We ran PBEsol on LaAuSbBi (Pmm2) (-2% uniaxial strain along [001]) and found that its calculated electronic band gap is 0.00 eV. We ran mTASK on Al3BAs3Sb (Amm2) and found that its calculated electronic band gap is 1.60 eV. We ran HSE06 on LaIr2SnSi (I4mm) and found that its calculated electronic band gap is 0.00 eV. When Zn3Cd2Se3Te2 (R3m) (under 2 GPa) is calculated with r²SCANh, the calculated electronic band gap is 0.96 eV.